First-principles data

triclinic CsKH2O2 [P1] | LDA (remark: doubtful: it relaxed to a cell whose proportions differ from the given one's by over 8%) | V/N 14.2 Å3/atom